Simulation summary

| Crystal | Space group | Method | Remark | Result |
|---|---|---|---|---|
| tetragonal diindium pentatelluride (In$_{2}$Te$_{5}$) | I4/m | PBEsol | doubtful | mean electronic dielectric constant ε$_{∞}$ 16.25; zero-frequency electronic refractive index (directional average) 4.031 |
| orthorhombic SrMgZn$_{2}$H$_{7}$F | Amm2 | optB86b-vdW | - | calculated band gap E$_{g}$ 0.62 eV |